compound; space group; method; result
ZrCu2P2; P-3m1; DFT-r2SCAN; "density 6.04 g/cm³; energy above competing phases -93 meV/atom; cohesive energy 4.83 eV/atom; states at Fermi level 0.113 per eV per atom"
Cs4FeO4; P42/n; DFT-PBE; "density 4.40 g/cm³; energy above competing phases 17 meV/atom; cohesive energy 3.58 eV/atom"